Simulation summary

Crystal & Symmetry & System & Functional & Remark & Result \\
\hline
tetragonal In2BSb3 & I-4m2, tetragonal & - & HSEsol & - & calculated energy band gap 0.00 eV \\
triclinic CrAu8Ag2 & P-1, triclinic & - & HISS & not the ground state & calculated energy band gap 0.00 eV \\
trigonal HfWC & P31m, trigonal & neutral W self-interstitial (W_i), 27-atom cell, from the pure elements & r²SCAN & - & defect formation enthalpy ΔHf 6.99 eV \\
InAl4Sb5 & Imm2 & - & PBEsol & doubtful & electron band mass 0.07 mₑ \\